Computed values

Formula & Symmetry & Method & States at the Fermi level [per eV per atom] \\
\hline
ZnRuSrP & P4/nmm, No. 129 & DFT-r2SCAN & 0.44 \\
Zn2PtBaGe & I4mm, No. 107 & DFT-r2SCAN & 0.38 \\
RhNiCo2 & I4/mmm, No. 139 & DFT-r2SCAN & 0.70 \\
PdYSi & Pmmn, No. 59 & DFT-r2SCAN & 0.29 \\
YLa2CaAs4 & P2/m, No. 10 & r2SCAN+rVV10 & 0.61 \\
ordered Mg0.8Zn0.2Rh & P4/mmm, No. 123 & DFT-r2SCAN & 0.47 \\
Au3Pd3Sc2 & R32, No. 155 & DFT-r2SCAN & 0.51 \\
YCoNiGe2 & I-4m2 & DFT-r2SCAN & 0.40 \\
Mg2Au3Zn5 & Cmc21 & DFT-r2SCAN & 0.23 \\
TiNbMnFe & P4mm & DFT-r2SCAN & 0.31 \\
Ag2MgSc2 & P4/mbm, No. 127 & DFT-r2SCAN & 1.02 \\
MnCu3Se2S2 & C2, No. 5 & DFT-r2SCAN & 0.53 \\
Bi2Pt7RhSb2 & I4/mmm, No. 139 & DFT-r2SCAN & 0.65 \\
Ir2Eu & Fd-3m, No. 227 & DFT-r2SCAN & 1.42 \\
Al8Pt3Y3 & C2/m, No. 12 & DFT-r2SCAN & 0.31 \\
Al3Ag3Mg & R-3, No. 148 & DFT-r2SCAN & 0.24 \\
ZnMo & I4/mmm, No. 139 & DFT-r2SCAN & 0.33 \\
Fe2CaSiC & Cmcm, No. 63 & DFT-r2SCAN & 0.44 \\
Ni4Hf2ScSi4 & Immm, No. 71 & DFT-r2SCAN & 0.57 \\
BiRuLa3 & Pm, No. 6 & r2SCAN+rVV10 & 0.69 \\
Eu2BN2Cl & R-3m, No. 166 & DFT-r2SCAN & 0.043 \\
La5In2Sn2 & Cmce & DFT-r2SCAN & 0.90 \\
CrCuSrTe3 & Cmcm, No. 63 & r2SCAN+rVV10 & 0.17 \\
Ga5Mg7 & C2/m, No. 12 & DFT-r2SCAN & 0.36 \\